We ran r2SCAN+rVV10 on polar Pca2₁ ZrO2 containing Sc on 18.8% of cation sites together with compensating O-site vacancies on 4.69% of O sites (zero pressure, single Zr26Sc6O61 SQS realization, lowest switching path found with all atoms free to move independently, 32 f.u.) (remark: not checked against measurements; a more distorted form of the stress-free polar phase is lower) and found that its energy barrier for polarization reversal is 13.3 meV per formula unit. We ran DFT (r2SCAN) on polar orthorhombic (Pca21) Hf0.5Zr0.5O2 with Sc on 12.5% of the cation sites and Nb on 12.5% of the cation sites (stress-free, one quasi-random Hf12Zr12Sc4Nb4O64 cell, lowest unconstrained path found for polarization reversal in 32 formula units) (remark: not checked against measurements) and found that its energy barrier for polarization reversal is 44.4 meV per formula unit. When polar Pca2₁ HfO2 containing Mg on 3.12% of cation sites together with compensating O-site vacancies on 1.56% of O sites (no applied stress, Hf31MgO63 quasirandom supercell (one configuration), homogeneous reversal via polar-spacer layer interchange) is calculated with DFT (r2SCAN) (remark: not checked against measurements; another path to the same state is lower), the energy barrier for polarization reversal is 73.8 meV per formula unit. We ran HSE06 on r2SCAN+rVV10 geometries on wurtzite AlN with Ga on 8.33% of the cation sites (stress-free, one quasi-random Al44Ga4N48 cell, uniform polarization reversal through the layered hexagonal structure) (remark: not checked against measurements) and found that its energy barrier for polarization reversal is 254.6 meV per formula unit. When polar orthorhombic (Pca21) HfO2 with Si on 6.25% of the cation sites (stress-free, one quasi-random Hf30Si2O64 cell, uniform polarization reversal through the tetragonal structure) is calculated with HSE06 on r2SCAN+rVV10 geometries (remark: not checked against measurements; the tetragonal structure is distorted), the energy barrier for polarization reversal is 28.5 meV per formula unit. When w-GaN:B with B at 16.7% of cation sites ((0001) epitaxial film, biaxial strain of +2%, alloy modelled by one Ga40B8N48 SQS, spatially uniform P reversal passing through hexagonal BN-like layers) is calculated with r2SCAN+rVV10 (remark: not checked against measurements), the energy barrier for polarization reversal is 382.1 meV per formula unit and the energy of the switched state relative to the initial state, with the dopant sites unchanged is 3.9 meV per formula unit. We ran DFT (PBEsol) on substoichiometric polar Pca2_1 HfO2 with uncompensated oxygen vacancies occupying 1.56% of the O sublattice ((111) film at +2% biaxial strain, Hf32O63 cell, uniform polarization reversal with oxygen crossing the cation planes, through Pbcm) (remark: not checked against measurements) and found that its energy barrier for polarization reversal is 178.5 meV per formula unit, its energy of the switched state relative to the initial state, with the dopant sites unchanged is 0.2 meV per formula unit and its spontaneous polarisation along c, taken as half the switched charge is 70.3 μC/cm². When Hf0.5Zr0.5O2 (polar orthorhombic, No. 29) doped with Ca and W on 6.25% and 6.25% of the cation sites respectively (no applied stress, Hf14Zr14Ca2W2O64 quasirandom supercell (one configuration), homogeneous reversal via polar-spacer layer interchange) is calculated with DFT-LDA (remark: not checked against measurements), the energy barrier for polarization reversal is 38.9 meV per formula unit, the energy of the switched state relative to the initial state, with the dopant sites unchanged is -3.8 meV per formula unit and the spontaneous polarisation along c, taken as half the switched charge is 56.2 μC/cm². When polar Pca2₁ HfO2 containing Mg on 3.12% of cation sites together with compensating O-site vacancies on 1.56% of O sites ((001) epitaxial film, biaxial strain of +1%, alloy modelled by one Hf31MgO63 SQS, spatially uniform switching where the spacer layers turn polar and the polar layers turn into spacers) is calculated with DFT (r2SCAN) (remark: not checked against measurements), the energy barrier for polarization reversal is 32.1 meV per formula unit, the energy of the switched state relative to the initial state, with the dopant sites unchanged is 13.9 meV per formula unit and the spontaneous polarisation along c, taken as half the switched charge is 45.6 μC/cm². We ran DFT-LDA on ZrO2 (Pca2₁) doped with Ge at 6.25% of the cation sublattice ((001) film, equibiaxial strain -2%, one SQS realization (Zr30Ge2O64), lowest unconstrained path found for polarization switching in 32 f.u.) (remark: not checked against measurements; the path passes a structure below both polar states) and found that its energy barrier for polarization reversal is 5.6 meV per formula unit. When orthorhombic Pca2_1 HfO2 with Gd and Ce on 6.25% and 3.12% of the cation sites and compensating V_O on 1.56% of the O sites (no applied stress, Hf29Gd2CeO63 quasirandom supercell (one configuration), homogeneous reversal via polar-spacer layer interchange) is calculated with DFT (r2SCAN) (remark: not checked against measurements; another path to the same state is lower), the energy barrier for polarization reversal is 64.4 meV per formula unit. We ran r2SCAN+rVV10 on polar Pca2₁ ZrO2 containing Cd on 3.12% of cation sites together with compensating O-site vacancies on 1.56% of O sites (cell relaxed to zero stress, single Zr31CdO63 SQS, all units switched together via the tetragonal structure) (remark: not checked against measurements) and found that its energy barrier for polarization reversal is 32.1 meV per formula unit, its energy of the switched state relative to the initial state, with the dopant sites unchanged is 10.2 meV per formula unit and its spontaneous polarisation along c, taken as half the switched charge is 49.3 μC/cm². When wurtzite ZnO with Be on 41.7% of the cation sites (stress-free, one quasi-random Zn28Be20O48 cell, uniform polarization reversal through the layered hexagonal structure) is calculated with DFT (PBEsol) (remark: not checked against measurements), the energy barrier for polarization reversal is 221.5 meV per formula unit, the energy of the switched state relative to the initial state, with the dopant sites unchanged is 0.9 meV per formula unit and the spontaneous polarisation along c, taken as half the switched charge is 99.8 μC/cm². We ran DFT (PBEsol) on w-Ga0.75Sc0.25N:La with La at 4.17% of cation sites (zero pressure, single Ga34Sc12La2N48 SQS realization, lowest switching path found with all atoms free to move independently, 48 f.u.) (remark: not checked against measurements) and found that its energy barrier for polarization reversal is 80.3 meV per formula unit. We ran DFT (r2SCAN) on w-GaN:B with B at 4.17% of cation sites ((0001) film, equibiaxial strain +1%, one SQS realization (Ga46B2N48), lowest unconstrained path found for polarization switching in 48 f.u.) (remark: not checked against measurements) and found that its energy barrier for polarization reversal is 104.8 meV per formula unit. When polar Pca2₁ Hf0.5Zr0.5O2 containing La on 6.25% of cation sites together with compensating O-site vacancies on 1.56% of O sites ((111) epitaxial film, biaxial strain of +2%, alloy modelled by one Hf15Zr15La2O63 SQS, spatially uniform switching where the spacer layers turn polar and the polar layers turn into spacers) is calculated with HSE06 on r2SCAN+rVV10 geometries (remark: not checked against measurements), the energy barrier for polarization reversal is 22.0 meV per formula unit. We ran DFT (PBEsol) on orthorhombic Pca2_1 ZrO2 with Al and Sc on 3.12% and 3.12% of the cation sites and compensating V_O on 1.56% of the O sites (no applied stress, Zr30AlScO63 quasirandom supercell (one configuration), homogeneous reversal via polar-spacer layer interchange) (remark: not checked against measurements) and found that its energy barrier for polarization reversal is 37.8 meV per formula unit, its energy of the switched state relative to the initial state, with the dopant sites unchanged is 22.3 meV per formula unit and its spontaneous polarisation along c, taken as half the switched charge is 48.5 μC/cm². We ran DFT-LDA on polar Pca2₁ Hf0.5Zr0.5O2 containing Ca on 3.12% of cation sites together with compensating O-site vacancies on 1.56% of O sites (-2% biaxially strained (111) film, disorder represented by a single Zr16Hf15CaO63 SQS, concerted polarization flip along the tetragonal pathway) (remark: not checked against measurements; the tetragonal structure is distorted) and found that its energy barrier for polarization reversal is 44.5 meV per formula unit, its energy of the switched state relative to the initial state, with the dopant sites unchanged is 23.3 meV per formula unit and its spontaneous polarisation along c, taken as half the switched charge is 54.1 μC/cm². We ran r2SCAN+rVV10 on polar orthorhombic (Pca21) HfO2 with Ce on 12.5% of the cation sites, with the dopants filling adjacent cation planes in turn, normal to the polar phase's c axis (stress-free, Hf28Ce4O64 cell, uniform polarization reversal with the polar and spacer layers swapping roles) (remark: not checked against measurements; another path to the same state is lower) and found that its energy barrier for polarization reversal is 71.2 meV per formula unit. When Sc/F co-substituted polar orthorhombic HfO2, Sc at 3.12% of the cation sublattice and F at 1.56% of the anion sublattice (zero stress, single Hf31ScO63F SQS, homogeneous polarization switching via Pbcm, O ions crossing the cation planes) is calculated with HSE06 on r2SCAN+rVV10 geometries (remark: not checked against measurements), the energy barrier for polarization reversal is 193.7 meV per formula unit. We ran DFT (PBEsol) on Mg/Si co-substituted wurtzite GaN with cation-site fractions of 25% Mg and 25% Si (zero external stress, single Ga24Mg12Si12N48 SQS cell, concerted ferroelectric switching via layered hexagonal geometry) (remark: not checked against measurements) and found that its energy barrier for polarization reversal is 370.9 meV per formula unit, its energy of the switched state relative to the initial state, with the dopant sites unchanged is 17.5 meV per formula unit and its spontaneous polarisation along c, taken as half the switched charge is 133.1 μC/cm². When ZrO2 (Pca2₁) doped with Ti at 6.25% of the cation sublattice (cell relaxed to zero stress, single Zr30Ti2O64 SQS, all units switched together via the tetragonal structure) is calculated with r2SCAN+rVV10 (remark: not checked against measurements), the energy barrier for polarization reversal is 37.7 meV per formula unit, the energy of the switched state relative to the initial state, with the dopant sites unchanged is 2.6 meV per formula unit and the spontaneous polarisation along c, taken as half the switched charge is 52.8 μC/cm². When wurtzite AlN with Nd on 25% of the cation sites (stress-free, one quasi-random Al36Nd12N48 cell, uniform polarization reversal through the layered hexagonal structure) is calculated with HSE06 on r2SCAN+rVV10 geometries (remark: not checked against measurements), the energy barrier for polarization reversal is 310.7 meV per formula unit. When w-GaN:In with In at 33.3% of cation sites ((0001) epitaxial film, biaxial strain of +2%, alloy modelled by one Ga32In16N48 SQS, spatially uniform P reversal passing through hexagonal BN-like layers) is calculated with r2SCAN+rVV10 (remark: not checked against measurements), the energy barrier for polarization reversal is 424.5 meV per formula unit, the energy of the switched state relative to the initial state, with the dopant sites unchanged is 0.2 meV per formula unit and the spontaneous polarisation along c, taken as half the switched charge is 116.2 μC/cm².